First-principles data

amorphous InGaZnO4 with a low mass density of 4.75 g cm⁻³, O atom (bonded to 1 In, 1 Ga and 1 Zn; 3.90 Å from the defect) at an O vacancy holding one H (charge -1; as H on metal; the missing O was bonded to 2 In, 1 Ga and 1 Zn; nearest metals Ga at 1.7 Å, Zn at 2.6 Å, In at 2.6 Å, In at 3.0 Å and Zn at 3.4 Å) by r2SCAN meta-GGA (remark: such values missed their lab check; a learned potential made the glass; it may ionize in a larger cell; metals trap two of the electrons, and in HSE06 such forms are almost never as stable as charge +1; includes a lasting rearrangement of the glass; the sign means little, as η is near 1) -> ¹⁷O quadrupole coupling constant (C_Q) 3.80 MHz, electric field gradient asymmetry parameter 0.96